DFT results

When the removal of one surface atom as GaF3(g) on initially bare GaN(10-10), after adsorbing 8.1 F per nm² (0.99 nm² cell) is calculated with HSE06//r2SCAN+rVV10 (remark: not checked against measurements; a rebuilt layer, which a real surface needn't reach; an upper bound), the lowest-energy removal cost among the sites examined, any ligands taken off the surface is 4.70 eV.
We ran TASK on near-interface H interstitial in SiO$_{2}$/Si(001) (depth of 2.7 Å in amorphous SiO$_{2}$ from interface 1, 1 O neighbor(s) in charge state +1, 1 Si neighbor(s) in charge state -1) (remark: one site in one model; its depth differs with its charge; the same calculation in HSE06 missed its lab check) and found that its effective U for charge state 0 is -1.00 eV.
When an In atom (bonded to 6 O; 3.96 Å from the defect) at interstitial H (charge -1; as H on metal; nearest metals Zn at 1.6 Å, Zn at 1.7 Å, In at 3.3 Å, Zn at 3.5 Å and In at 3.6 Å) in amorphous ternary oxide containing indium and zinc in a mole ratio of 1 to 1 is calculated with DFT-r2SCAN (remark: such values missed their lab check, which had only other elements; a learned potential made the glass; usually not the lowest form at this charge), the ¹¹⁵In C_Q is -290 MHz and the asymmetry η$_{Q}$ of the quadrupole coupling tensor is 0.51.
We ran B2GP-PLYP-D3(BJ)//ωB97X-D3(BJ) on the gas-phase dissociative electron attachment e⁻ + Cr(CO)4(PMe3) → Cr(CO)3(PMe3)⁻ + CO (remark: not checked against measurements; a ground state's spin is unsure; spin-contaminated) and found that its 0 K thermochemical threshold energy is 1.23 eV.
When an isolated niobium atom adsorbed on pristine monoclinic HfO$_{2}$(-111) (not reacted with the substrate) is calculated with HSE06+D3(BJ)//r2SCAN+rVV10 (remark: the same calculation in r2SCAN+rVV10 missed its lab check; rests on an intact structure that is metastable against reacting with the surface), the energy gain on adsorption of an isolated atom, E(slab) + E(free atom) − E(adatom/slab) is 2.72 eV.
When the reaction OH* + AcOH → OAc* + H2O (surface group's replacement) on hydroxylated rutile SnO$_{2}$(110) at terminal and bridging OH coverages of 4.7 and 4.7 per nm² (lateral cell area of 1.29 nm²) is calculated with transition-state theory on r2SCAN+rVV10 (remark: not checked against measurements; sensitive to the slab's thickness), the log k (base 10, s⁻¹) referenced to the adsorbed state, T = 300 °C is 4.2 and the log k (base 10, s⁻¹) referenced to the adsorbed state, T = 400 °C is 5.3.
We ran r2SCAN ΔSCF on HSE06 geometries on an O atom (bonded to 1 H at 0.96 Å, 2 Hf at 2.21 to 2.37 Å and 1 Zr at 2.29 Å; bonded to the added H; 4.5 Å into the orthorhombic Hf0.5Zr0.5O2 from the interface) at interstitial H (charge +1; 3.9 Å into the orthorhombic Hf0.5Zr0.5O2 from the interface) in a stack of o-phase Hf$_{0.5}$Zr$_{0.5}$O$_{2}$(100) on an amorphous SiO$_{2}$ layer (remark: atoms' shifts narrowly missed their lab check; one small model of the interface; the alloy is an ordered stand-in) and found that its defect-induced shift in the O 1s binding energy of the same atom is 2.59 eV.
When an O atom (bonded to 2 Ga and 2 Zn; 2.65 Å from the defect) at an O vacancy (charge +2; the missing O was bonded to 1 Ga and 3 Zn; nearest metals Zn at 2.3 Å, Zn at 2.4 Å, Zn at 2.7 Å, Ga at 3.0 Å and Ga at 3.5 Å) in amorphous ternary oxide containing gallium and zinc in a mole ratio of 1 to 2 is calculated with HSE06 on r2SCAN geometries (remark: such values missed their lab check; a learned potential made the glass), the NQCC C_Q for ¹⁷O is -2.52 MHz.
We ran DFT-HSE06 on a Hf dopant on a Zr site paired with a N dopant on an O site in monoclinic zirconium dioxide (charge +2, spin 1/2, on the O site with 3 Zr at a mean 2.09 Å, about C1 symmetry, nucleus: O with 1 N at 1.38 Å and 3 Zr at 2.29 to 2.31 Å, 1.38 Å from the atom with the most spin) and found that its site-projected net spin of p character (PAW sphere) is 0.092 electrons.
When the reaction Ge-Ge + H2O → Ge-OH + H-Ge of one molecule with one Ge-Ge bond in amorphous GeSe (at one 2.65 Å bond picked for a low transition state, with the attacked Ge bonded to 2 Se and 2 Ge, and the leaving Ge to 2 Se and 2 Ge at angles of 99°, 108° and 140° to the bond) is calculated with PBE0-D3(BJ) on r2SCAN+rVV10 geometries (remark: a learned potential made the glass), the theoretical Γ-point band gap of the cell before the molecule is introduced is 1.99 eV, the theoretical HOMO–LUMO gap of the reactant-complex cell at Γ is 2.00 eV and the theoretical E$_{g}$ (supercell, Γ, product state) is 2.10 eV.
When vacancy-mediated migration of Be in cubic NiAl (nickel monoaluminide) (Pm-3m, No. 221) (substitutional on the Ni site, paired with a Ni vacancy, chemical potentials limited by the elemental phases or spontaneous vacancy formation, competing compounds neglected) is calculated with optB86b-vdW on r2SCAN geometries (remark: the same calculation in r2SCAN missed its lab check; an upper bound; diffusion in real samples may be far faster), the activation energy of diffusion with equilibrium vacancies, Ni-rich is 3.33 eV and the activation energy of diffusion with equilibrium vacancies, Al-rich is 2.27 eV.
When [Ca(C$_{3}$H$_{3}$O$_{4}$)(H$_{2}$O)$_{6}$]+ (solvent: water) (dodecahedral, singlet, ligand bound by 2 carboxyl O, protonated at carboxyl O; ligand, in any protonation state: malonate) is calculated with ωB97M-V/SMD//B3LYP-D4 with 12 explicit outer waters, the total outer-water charge (IAO) is 0.30 e.
We ran r2SCAN+rVV10 on In_6/Si(100)-p(2×2), clean, asymmetric dimers (not reacted with the substrate) (remark: this method missed its lab check; the flat form isn't level) and found that its heaped or upright form energy, taken relative to the flat-lying form is 1.25 eV.
When a Mn dopant on a Si site in beta-silicon carbide (3C polytype, charge -1, spin 2, about Cs symmetry, nucleus: Si with 4 C at 1.86 to 1.90 Å, 3.07 Å from the atom with the most spin, mean of 4 alike, the higher in isotropic coupling's size of 2 such) is calculated with r2SCAN on HSE06 geometries, the Voronoi spin population of the atom is 0.018 electrons.
We ran HSE06 on r2SCAN geometries on an O atom (bonded to 1 Ga and 3 Zn; 2.86 Å from the defect) at an O vacancy holding two H (charge +2; as one H on metal and a hydroxyl; the missing O was bonded to 1 Ga and 3 Zn; nearest metals Ga at 1.7 Å, Zn at 2.1 Å, Zn at 2.1 Å, Zn at 2.3 Å and Zn at 3.4 Å) in amorphous ternary oxide containing gallium and zinc in a mole ratio of 1 to 5 (remark: such values missed their lab check; a learned potential made the glass) and found that its NQCC C_Q for ¹⁷O is 3.21 MHz.
When randomly placed Ni atoms on Co sites in CoSi2 (Fm-3m) (25.1 per 100 lattice sites, or 75% of the Co sites) is calculated with LDA on PBEsol geometries, the electronic density of states at the Fermi energy, N(E$_{F}$) is 0.25 states/(eV atom).